(0001)-oriented wurtzite Zn0.67Mg0.33O between shorted (111)-oriented iridium electrodes, 8 cation planes thick, ordered alloy with zigzag chains of the rarer cation, fcc Ir strained to fit the film, abrupt single-domain model / PBEsol with a finer k-mesh on r²SCAN+rVV10 geometries (remark: the same calculation in HSE06 missed its lab check; a band edge is near the Fermi level in r2SCAN+rVV10, so carriers may spill into the film) / electron barrier (interface that the polarization points away from): -0.24 eV / electron barrier (interface that the polarization points toward): 0.63 eV / hole barrier (interface that the polarization points away from): 1.85 eV / hole barrier (interface that the polarization points toward): 0.98 eV
gas-phase reaction [Hf(NHMe)4]2 → 2 Hf(NHMe)4 / ωB97M-V//PBE0-D3(BJ) (remark: not checked against measurements) / dissociation enthalpy at 298 K: 175.8 kJ/mol / Gibbs energy of reaction at 298 K and 1 bar: 98 kJ/mol / Gibbs energy of reaction at 500 K and 1 bar: 47 kJ/mol / Gibbs energy of reaction at 700 K and 1 bar: -2 kJ/mol
neutral Sc atom interacting with a neutral Co atom in vacuum, lowest electronic state found, spin-unrestricted / scalar-relativistic r²SCAN / net number of unpaired spins (0.2 Å apart): 4 / net number of unpaired spins (0.25 Å apart): 0.00 / net number of unpaired spins (0.3 Å apart): 0.00 / net number of unpaired spins (0.35 Å apart): 0.00 / net number of unpaired spins (0.4 Å apart): 2 / net number of unpaired spins (0.45 Å apart): 2
α-cristobalite SiO2(101) with 4.9 single silanols per nm², band of the Si-O stretch of OH bonded to Si (mixed with the bend of OH bonded to Si; motion of the slab's own bonds; 4 modes per cell) at the reacting site before the step O-H* + Si(nPr)(OMe)3 → O-Si(nPr)(OMe)2* + MeOH, 1.6 nm² cell / rev-vdW-DF2 / mean length of the stretching bonds: 1.645 Å
P42/nmc-phase Hf0.5Zr0.5O2 with 6.25% Y and 3.12% Ge cation substitution, compensated by vacancies on 1.56% of the O sites, stress-free, one quasi-random Zr15Hf14Y2GeO63 cell / r²SCAN+rVV10 (remark: this method missed its lab check) / mean static permittivity (at fixed strain): 34.7 / lowest principal static permittivity (at fixed strain): 20.5 / middle principal static permittivity (at fixed strain): 40.2 / highest principal static permittivity (at fixed strain): 43.5
atomic S adsorbed on Ru(0001), with a quarter layer of O in hcp hollows (2×2), coverage 0.99 per nm² / RPBE / shortest bond from adsorbate S to surface Ru: 2.33 Å
gaseous MgI(NH2), name: amidoiodomagnesium / ωB97M-V//ωB97X-D3(BJ) / Mg 3s share of the extra electron's orbital in the relaxed anion: 58 % / I 5p share of the extra electron's orbital in the relaxed anion: 9 % / share of the extra electron's orbital in the relaxed anion that lies outside the free atoms' occupied shells: 25 % / root-mean-square radius of the extra electron's orbital in the relaxed anion: 2.5 Å
freestanding HfO2 membrane with (111) faces and 3 cation layers, derived from the cubic Fm-3m polymorph, bare, held to its symmetry / LDA on r²SCAN+rVV10 geometries (remark: not checked against measurements) / energy of the crystal that it was cut from relative to the bulk monoclinic (P21/c) phase: 166.0 meV per cation
Mo(110) (bcc, clean flat surface), primitive surface cell / LAK + Boltzmann transport (remark: the same calculation in r2SCAN missed its lab check) / diffuseness 1 - p of electron scattering (share of drift momentum lost, 0 if specular): 0.089 / added resistivity times thickness per surface of a thick film (averaged over current directions): 0.97 μΩ cm nm / added resistivity times thickness per surface of a thick film (current along [001]): 1.28 μΩ cm nm / added resistivity times thickness per surface of a thick film (current along [1-10]): 0.65 μΩ cm nm / diffuseness 1 - p of electron scattering (share of drift momentum lost, 0 if specular) (before relaxation): 0.098 / added resistivity times thickness per surface of a thick film (if it were fully diffuse): 10.89 μΩ cm nm
InGaZnO4 (amorphous, quench rate = 270 K/ps), O atom (bonded to 2 Ga and 1 Zn at 1.80 to 2.06 Å), defect-free, quenched sample 7 / HSE06 on r²SCAN geometries (remark: such values missed their lab check; a learned potential made the glass) / quadrupole coupling C_Q of ¹⁷O: 5.91 MHz
the gas-phase dissociative ionization e⁻ + MgMe2 → MgMe + CH3⁺ + 2 e⁻ / PBE0-D3(BJ)//ωB97X-D3(BJ) (remark: not checked against measurements) / thermochemical threshold energy at 0 K: 12.55 eV
gaseous ClNO2, name: nitryl chloride / r²SCAN-D4//ωB97X-D3(BJ) (remark: not checked against measurements) / vertical ionization energy: 11.80 eV / adiabatic ionization energy (the cation is in loosely held pieces): 10.98 eV / vertical electron affinity: 0.46 eV / adiabatic electron affinity (the anion is much stretched): 2.59 eV / anion vertical detachment energy (the anion is much stretched): 3.70 eV